Relaxed structures from a DFT study of COH adsorbed on Si-terminated HfSi(210) (axes b < c < a)

They can include metastable forms and reference structures, such as a clean host or a free molecule. Learned potentials proposed many of the starting structures, and made any amorphous part.

A slab (CHHf24OSi24), relaxed in rev-vdW-DF2 with the first 20 atoms held:
51
Lattice="11.48 0 0 -4.7718 9.3161 0 0 0 22.5" pbc="T T F"
Si 0.788 1.233 6
Si 4.815 4.577 6
Si -1.598 5.891 6
Si 2.429 9.235 6
Hf 9.566 1.217 6.156
Hf 3.223 2.393 6.156
Hf 7.18 5.875 6.156
Hf 0.837 7.051 6.156
Hf 6.514 2.595 6.669
Hf 0.172 3.771 6.669
Hf 4.129 7.253 6.669
Hf -2.214 8.428 6.669
Si 4.923 0.411 6.825
Si 8.95 3.754 6.825
Si 2.537 5.069 6.825
Si 6.564 8.412 6.825
Si 2.329 3.303 8.543
Si 7.395 4.618 8.543
Si -0.057 7.961 8.543
Si 5.009 9.276 8.543
Hf 0.75 1.104 8.748
Hf 4.683 4.619 8.751
Hf -1.649 5.765 8.756
Hf 2.301 9.277 8.758
Hf 9.174 2.489 9.245
Hf 1.636 6.005 9.241
Hf 4.028 1.33 9.256
Si 0.075 3.764 9.336
Hf 6.799 7.15 9.255
Si 6.442 2.531 9.361
Si 4.066 7.184 9.353
Si -2.304 8.412 9.36
Si -0.196 2.088 11.236
Hf 7.388 4.544 11.186
Hf -0.131 7.956 11.172
Hf 4.989 9.178 11.187
Hf 2.232 3.31 11.274
Si 4.987 3.334 11.296
Si -2.529 6.728 11.361
Si 2.573 7.974 11.359
Hf 6.806 1.246 11.621
Hf -0.777 4.754 11.616
Hf 4.377 5.906 11.619
Hf 1.621 0.098 11.694
Si 4.155 1.121 12.124
Si 9.056 2.568 12.069
Si 1.618 5.855 12.071
Si 6.651 7.202 12.08
C 2.56 1.855 12.835
O 1.877 1.013 13.793
H 1.075 1.487 14.095

A slab (CHHf24OSi24), relaxed in rev-vdW-DF2 with the first 20 atoms held:
51
Lattice="11.48 0 0 -4.7718 9.3161 0 0 0 22.5" pbc="T T F"
Si 0.788 1.233 6
Si 4.815 4.577 6
Si -1.598 5.891 6
Si 2.429 9.235 6
Hf 9.566 1.217 6.156
Hf 3.223 2.393 6.156
Hf 7.18 5.875 6.156
Hf 0.837 7.051 6.156
Hf 6.514 2.595 6.669
Hf 0.172 3.771 6.669
Hf 4.129 7.253 6.669
Hf -2.214 8.428 6.669
Si 4.923 0.411 6.825
Si 8.95 3.754 6.825
Si 2.537 5.069 6.825
Si 6.564 8.412 6.825
Si 2.329 3.303 8.543
Si 7.395 4.618 8.543
Si -0.057 7.961 8.543
Si 5.009 9.276 8.543
Hf 4.683 4.626 8.743
Hf 0.746 1.106 8.751
Hf -1.645 5.764 8.757
Hf 2.3 9.28 8.759
Hf 1.637 5.995 9.248
Hf 6.787 7.14 9.239
Hf 4.026 1.333 9.266
Hf 9.173 2.489 9.251
Si 0.081 3.756 9.34
Si 6.442 2.536 9.359
Si 4.059 7.188 9.354
Si -2.309 8.412 9.36
Hf 7.39 4.548 11.183
Hf -0.132 7.976 11.166
Hf 4.985 9.184 11.184
Si -0.193 2.09 11.278
Hf 2.25 3.314 11.272
Si 4.993 3.345 11.302
Si -2.524 6.736 11.349
Si 2.573 7.987 11.362
Hf 6.797 1.257 11.629
Hf -0.78 4.754 11.613
Hf 4.369 5.91 11.618
Hf 1.598 0.113 11.693
Si 4.154 1.154 12.144
Si 9.05 2.574 12.071
Si 1.603 5.876 12.06
Si 6.653 7.205 12.064
C 2.495 1.636 12.887
O 2.367 2.817 13.65
H 1.449 2.871 13.994

A slab (CHHf24OSi24), relaxed in rev-vdW-DF2 with the first 20 atoms held:
51
Lattice="11.48 0 0 -4.7718 9.3161 0 0 0 22.5" pbc="T T F"
Si 0.788 1.233 6
Si 4.815 4.577 6
Si -1.598 5.891 6
Si 2.429 9.235 6
Hf 9.566 1.217 6.156
Hf 3.223 2.393 6.156
Hf 7.18 5.875 6.156
Hf 0.837 7.051 6.156
Hf 6.514 2.595 6.669
Hf 0.172 3.771 6.669
Hf 4.129 7.253 6.669
Hf -2.214 8.428 6.669
Si 4.923 0.411 6.825
Si 8.95 3.754 6.825
Si 2.537 5.069 6.825
Si 6.564 8.412 6.825
Si 2.329 3.303 8.543
Si 7.395 4.618 8.543
Si -0.057 7.961 8.543
Si 5.009 9.276 8.543
Hf 4.682 4.624 8.746
Hf 0.746 1.108 8.752
Hf -1.647 5.766 8.758
Hf 2.3 9.28 8.757
Hf 9.171 2.49 9.247
Hf 1.637 5.995 9.244
Hf 6.787 7.141 9.24
Hf 4.03 1.334 9.27
Si 0.079 3.758 9.342
Si 6.443 2.537 9.356
Si 4.06 7.187 9.351
Si -2.308 8.415 9.367
Hf 7.386 4.548 11.182
Hf -0.13 7.968 11.165
Hf 4.983 9.185 11.182
Si -0.2 2.089 11.273
Hf 2.235 3.312 11.271
Si 4.987 3.341 11.31
Si -2.526 6.737 11.352
Si 2.574 7.985 11.36
Hf 6.798 1.256 11.624
Hf -0.781 4.753 11.621
Hf 4.369 5.907 11.613
Hf 1.601 0.126 11.704
Si 9.048 2.574 12.068
Si 1.608 5.875 12.057
Si 6.651 7.208 12.064
Si 4.172 1.13 12.152
C 2.525 1.637 12.894
O 2.294 2.808 13.652
H 3.139 3.183 13.982

A slab (CHHf24OSi24), relaxed in rev-vdW-DF2 with the first 20 atoms held:
51
Lattice="11.48 0 0 -4.7718 9.3161 0 0 0 22.5" pbc="T T F"
Si 0.788 1.233 6
Si 4.815 4.577 6
Si -1.598 5.891 6
Si 2.429 9.235 6
Hf 9.566 1.217 6.156
Hf 3.223 2.393 6.156
Hf 7.18 5.875 6.156
Hf 0.837 7.051 6.156
Hf 6.514 2.595 6.669
Hf 0.172 3.771 6.669
Hf 4.129 7.253 6.669
Hf -2.214 8.428 6.669
Si 4.923 0.411 6.825
Si 8.95 3.754 6.825
Si 2.537 5.069 6.825
Si 6.564 8.412 6.825
Si 2.329 3.303 8.543
Si 7.395 4.618 8.543
Si -0.057 7.961 8.543
Si 5.009 9.276 8.543
Hf -1.645 5.762 8.747
Hf 0.741 1.107 8.77
Hf 4.68 4.616 8.761
Hf 2.295 9.276 8.751
Hf 1.646 5.995 9.223
Hf 4.035 1.336 9.257
Hf 9.171 2.481 9.255
Si 0.074 3.759 9.343
Hf 6.793 7.148 9.252
Si 4.072 7.183 9.345
Si 6.454 2.537 9.363
Si -2.308 8.418 9.351
Hf 2.226 3.393 11.189
Hf 7.382 4.541 11.189
Si 2.604 7.948 11.238
Hf -0.132 8.035 11.243
Hf 5.002 9.189 11.188
Si 4.972 3.375 11.321
Si -2.536 6.74 11.323
Si -0.14 2.091 11.354
Hf 1.561 0.079 11.619
Hf -0.78 4.754 11.623
Hf 4.356 5.919 11.635
Hf 6.745 1.249 11.697
Si 3.87 1.372 12.091
Si 9.063 2.563 12.064
Si 1.615 5.869 12.066
Si 6.652 7.199 12.077
C 5.058 0.122 12.826
O 6.01 0.541 13.811
H 1.721 9.061 14.123
